DFT results

According to PBEsol, Ta₇BiGa₄C₄ (space group P3̄m1) (far pair) has a DOS near EF (about ±0.4 eV) of 0.404 states/eV per atom. At the r2SCAN+SOC level, Zr_Zn⁰ in Zr₂RuZn₃ (space group R3̄m) (24-atom cell) shows a DOS near EF (about ±0.4 eV) of 0.787 states/eV per atom.